DFT results

At the hybrid DFT (HSE06) level, a (10-10) film of V2W (about 11 Å thick ({211} on the underlying cubic axes), with Nb for the outermost V) shows a computed energy gap of 0.00 eV.